Computed values

Compound; Space group; System; Theory; Remark; Insertion voltage for a single Na atom [V]
MgB7; Imma; interstitial Na; DFT (r2SCAN); with one Mg atom pushed out of its site, may include the filling of a band; -3.24
PbZrO3; Pbam; interstitial Na; DFT (r2SCAN); may include the filling of a band; -1.74